Q: What does binary-encounter-Bethe (BEB) theory on G0W0 levels//ωB97X-D3(BJ) give for gaseous MoCl2Br3 (name: tribromodichloromolybdenum) (remark: not checked against measurements)?
A: The electron-impact ionisation rate coefficient for Maxwellian electrons at kT = 2 eV is 7.8e-16 m³/s, the electron-impact ionisation rate coefficient for Maxwellian electrons at kT = 3 eV is 6.4e-15 m³/s, the electron-impact ionisation rate coefficient for Maxwellian electrons at kT = 5 eV is 4e-14 m³/s and the electron-impact ionisation rate coefficient for Maxwellian electrons at kT = 10 eV is 2e-13 m³/s.

Q: What does hybrid DFT (HSE06) give for a substitutional F impurity at the O site complexed with a substitutional Ti impurity at the Hf site in hafnium oxide [Pca21] (charge +2, spin 1/2, on the O site with 3 Hf at a mean 2.10 Å, about C1 symmetry, nucleus: O with 3 Hf at 2.05 to 2.17 Å, 2.78 Å from the atom with the most spin) (remark: the electron may be partly the host's own)?
A: The ¹⁷O isotropic hyperfine coupling constant is -4.11 MHz, the anisotropic part b of the ¹⁷O hyperfine interaction (A∥ = a_iso + 2b) is -4.50 MHz, the eQV_zz/h at the ¹⁷O nucleus is 1.12 MHz, the asymmetry parameter of the electric-field-gradient (EFG) tensor is 0.65, the spin density integrated over the atom's Voronoi cell is 0.024 electrons and the integrated s spin density inside the atomic PAW sphere is 0.001 electrons.

Q: What does r2SCAN with a full core hole give for an O atom (neighbours Ga at 1.86 Å (which has 4 O), In at 2.07 Å (6 O), In at 2.09 Å (5 O)) in amorphous In-Ga-Zn oxide (In:Ga:Zn = 1:1:2) (defect-free, quenched sample 8, 1 eV broadening, energy scale calibrated to ZnO's measured peak) (remark: not checked against measurements; a learned potential made the glass)?
A: The σ_peak (O K-edge absorption, 1st of 3 peaks) is 1.11 Mb, the O K-edge XAS peak cross-section (peak 2 of 3) is 0.79 Mb and the O K-edge absorption cross section at the 3rd of 3 peaks is 0.59 Mb.

Task: estimate the hybrid DFT (HSE06) result for a substitutional Ca impurity at the Ga site complexed with a vacant N site in wurtzite gallium nitride [P63mc] (charge +1, spin 1/2, about Cs symmetry, nucleus: Ga with 3 N at 1.88 to 1.89 Å, 3.61 Å from the atom with the most spin) (remark: rough, as it's sensitive to the k-mesh; the isotropic part lacks core polarization).
Answer: ⁶⁹Ga isotropic hyperfine coupling -14.4 MHz and ⁶⁹Ga anisotropic hyperfine parameter b (A∥ = a + 2b) 21.3 MHz

Q: What does HSE06 on r2SCAN+rVV10 geometries give for layered hexagonal (held flat) GaN with Cr on 8.33% of the cation sites (stress-free, one quasi-random Ga44Cr4N48 cell) (remark: not checked against measurements)?
A: The relative energy with respect to the wurtzite phase is 403.4 meV per formula unit.

Task: estimate the hybrid DFT (HSE06) result for Cu on In's site near the interface of amorphous HfO2 on amorphous In3GaZn2O8 (0.6 Å into the amorphous In3GaZn2O8 from interface 2, at a site bonded to 6 O) (remark: one site in one model; includes a wider rearrangement of the stack; involves a charge at which the stack's own anions bond to each other; not converged with the cell's size; a broken-symmetry spin state).
Answer: U_eff = E(q+1) + E(q−1) − 2E(q) at q = +1 0.03 eV

Task: estimate the rev-vdW-DF2//r2SCAN+rVV10 result for the etch step (*O)2(*S)SiF + HF(g) + NH3(g) → (*O)(*S)SiF2 + *OH + NH3(g) (HF breaking the Si-O back bond, with NH3 as the proton's relay; S in place of one of the site's O neighbours) on hydroxylated low-cristobalite SiO2(101) with 4.9 non-geminal silanols per nm² (lateral cell area of 1.63 nm²) (remark: not checked against measurements; a proton is already shared or passed in the adsorbed state).
Answer: coadsorption energy of the two molecules before reaction (negative = bound) -1.66 eV

Task: estimate the hybrid DFT (HSE06) result for interstitial H in amorphous In-Sn-Zn oxide (In:Sn:Zn = 4:1:1) (mean over sites) (remark: a learned potential made the glass; not checked against measurements; leaves out levels buried in the valence band, so may be too shallow; some of its traps are shallow in r2SCAN, and may ionise in a larger cell).
Answer: occupied Kohn-Sham defect eigenvalue with respect to the CBM at charge -1, OH group beside two trapped electrons -0.58 eV